First-principles data

At the HSE06 level, a neutral native Tl interstitial in TlMnAlF$_{6}$ (space group P312) (vs. pure elements, 27 atoms/cell) (remark: doubtful: it includes the strain energy of another functional's geometry) shows a ΔE$_{f}$ of 2.7 eV.